compound  functional  remark  result
gas-phase reaction [AlH2(SMe)]2 → 2 AlH2(SMe)  r²SCAN-D4//PBE0-D3(BJ)  not checked against measurements  298 K dissociation enthalpy 188.8 kJ/mol
gas-phase reaction [Y(tBu)3]2 → 2 Y(tBu)3  r²SCAN-D4//PBE0-D3(BJ)  not checked against measurements  298 K dissociation enthalpy 171.8 kJ/mol
gas-phase reaction [Mg(NiPr2)2]2 → 2 Mg(NiPr2)2  ωB97M-V//PBE0-D3(BJ)  not checked against measurements  298 K dissociation enthalpy 187.3 kJ/mol; reaction free energy at 298 K and 1 bar 111 kJ/mol; reaction free energy at 500 K and 1 bar 61 kJ/mol; reaction free energy at 700 K and 1 bar 14 kJ/mol
gas-phase reaction [GaMe2(vinyl)]2 → 2 GaMe2(vinyl)  r²SCAN-D4//PBE0-D3(BJ)  not checked against measurements  298 K dissociation enthalpy 79.2 kJ/mol
gas-phase reaction [In(NCO)3]2 → 2 In(NCO)3  r²SCAN-D4//PBE0-D3(BJ)  not checked against measurements  298 K dissociation enthalpy 173.6 kJ/mol
the gas-phase reaction [InH2F]2 → 2 InH2F  PBE0-D3(BJ)  not checked against measurements  298 K dissociation enthalpy 182.9 kJ/mol; reaction entropy ΔS<sub>r</sub> (298 K, 1 bar) 170 J/(mol K)
gas-phase reaction [Al(OEt)3]2 → 2 Al(OEt)3  PBE0-D3(BJ)  not checked against measurements  298 K dissociation enthalpy 279.7 kJ/mol; reaction entropy ΔS<sub>r</sub> (298 K, 1 bar) 221 J/(mol K)
the gas-phase reaction [Mg(NMe2)2]2 → 2 Mg(NMe2)2  ωB97M-V//PBE0-D3(BJ)  not checked against measurements  298 K dissociation enthalpy 251.0 kJ/mol; reaction free energy at 298 K and 1 bar 196 kJ/mol; reaction free energy at 500 K and 1 bar 157 kJ/mol; reaction free energy at 700 K and 1 bar 119 kJ/mol
gas-phase reaction [InMe2I]2 → 2 InMe2I  PBE0-D3(BJ)  -  298 K dissociation enthalpy 114.8 kJ/mol; reaction entropy ΔS<sub>r</sub> (298 K, 1 bar) 182 J/(mol K)
gas-phase reaction [In(OEt)]2 → 2 In(OEt)  ωB97M-V//PBE0-D3(BJ)  not checked against measurements  298 K dissociation enthalpy 157.8 kJ/mol; reaction free energy at 298 K and 1 bar 104 kJ/mol; reaction free energy at 500 K and 1 bar 66 kJ/mol; reaction free energy at 700 K and 1 bar 29 kJ/mol
gas-phase reaction [MoBr5]2 → 2 MoBr5  PBE0-D3(BJ)  not checked against measurements; a ground state's spin is unsure  298 K dissociation enthalpy 54.7 kJ/mol; reaction entropy ΔS<sub>r</sub> (298 K, 1 bar) 220 J/(mol K)
gas-phase reaction [La(NHMe)3]2 → 2 La(NHMe)3  PBE0-D3(BJ)  not checked against measurements  298 K dissociation enthalpy 194.4 kJ/mol; reaction entropy ΔS<sub>r</sub> (298 K, 1 bar) 154 J/(mol K)
gas-phase reaction [Ga(OEt)]2 → 2 Ga(OEt)  CCSD(T)//PBE0-D3(BJ)  not checked against measurements  298 K dissociation enthalpy 128.5 kJ/mol
gas-phase reaction [B(SH)3]2 → 2 B(SH)3  CCSD(T)//PBE0-D3(BJ)  not checked against measurements; the dimer is a loose pair  298 K dissociation enthalpy 12.4 kJ/mol
gas-phase reaction [ZnMe(SMe)]2 → 2 ZnMe(SMe)  r²SCAN-D4//PBE0-D3(BJ)  not checked against measurements  298 K dissociation enthalpy 106.4 kJ/mol
gas-phase reaction [Zn(SMe)2]2 → 2 Zn(SMe)2  PBE0-D3(BJ)  not checked against measurements  298 K dissociation enthalpy 140.0 kJ/mol; reaction entropy ΔS<sub>r</sub> (298 K, 1 bar) 188 J/(mol K)